compound & space group & system & functional & result \\
\hline
InAlO3 & R3c, No. 161 & +2% (0001) biaxial strain, out-of-plane dimension fixed & MACE-MPA-0 (machine-learned potential) & strain energy E_s 12.19 meV per atom; average of the two in-plane principal stresses (tension taken as positive) 8.924 GPa \\
tetragonal silver(I) iodide & P4/nmm, No. 129 & +1.5% equibiaxial strain in (001) & PBE+D3(BJ) & strain energy E_s 0.760 meV per atom; average of the two in-plane principal stresses (tension taken as positive) 0.285 GPa \\
Ge5SiN8 & R-3m, No. 166 & -1.2% strain applied along the [1-100] axis & DFT (LDA) & strain energy E_s 2.080 meV per atom; longitudinal stress in uniaxial tension (+) or compression (−) -5.989 GPa \\
RbKPtI6 & F-43m, No. 216 & +0.75% strain applied along the [111] axis & DFT-PBEsol & strain energy E_s 0.121 meV per atom; longitudinal stress in uniaxial tension (+) or compression (−) 0.142 GPa \\